Simulation summary

PBE0-D3(BJ)/SMD//B3LYP-D4 with no outer waters predicts that the aqueous-phase conversion of [Ga(H2O)6]³⁺ to [Ga(C10H8N2)(H2O)4]³⁺ by uptake of neutral C10H8N2 and loss of 2 H2O (ligand, in any protonation state: 2,2′-bipyridine) (remark: the same calculation in ωB97M-V/SMD missed its lab check; the method's mean absolute error on like measurements is 10.0 log units) has a log10 of the binding constant at 25 °C of 15.5.